Sn6Te5 (space group C2/m) / hybrid DFT (HSE06) / calculated band-gap energy 0.0 eV
Ga3PAs2 (space group C2), (100) surface, 17.8 Å film / MACE-MPA-0 (machine-learned potential) / surface energy σ 0.6 J m⁻²
rhombohedral ZnRh2Ba (space group R3m, #160), (11-20) facet, 4.4 Å film / PET-OMat-S (machine-learned potential) / surface energy σ 1.0 J m⁻²
rhombohedral Hf3Sc5N8 (space group R-3m, #166), O replacing N (O_N) (next to 3 Hf and 3 Sc), 1 in 16 / DFT (PBEsol) / D(E) averaged from about 0.4 eV below to about 0.4 eV above EF 0.221 states/eV per atom
orthorhombic Ga3Pt5 (space group Pbam, #55) / DFT (r2SCAN) / D(E) averaged from about 0.4 eV below to about 0.4 eV above EF 0.279 states/eV per atom / VRH shear modulus G 49.92 GPa / isotropic Young's modulus in the Voigt–Reuss–Hill (VRH) scheme 138.4 GPa / Poisson's ratio (Voigt–Reuss–Hill average) 0.386 / polycrystalline longitudinal elastic wave velocity vl 4.035 km s⁻¹ / polycrystalline transverse sound velocity 1.738 km s⁻¹
tetragonal Al5AgCo4 (space group P4/mmm, #123), (1 1 0) facet, 4.0 Å film / DFT (LDA) (remark: doubtful: it includes the strain energy of another functional's geometry) / surface energy σ 2.3 J m⁻²
tetragonal InAgAu2 (space group I-4m2, #119) / DFT (LDA) (remark: doubtful: it includes the strain energy of another functional's geometry) / formation enthalpy -0.1 eV atom⁻¹
orthorhombic CuSbS (space group Pnma, #62), Nb replacing Sb (Nb_Sb), 1 in 8 / hybrid DFT (HSE06) (remark: doubtful: it includes the strain energy of another functional's geometry) / substitution energy 1.3 eV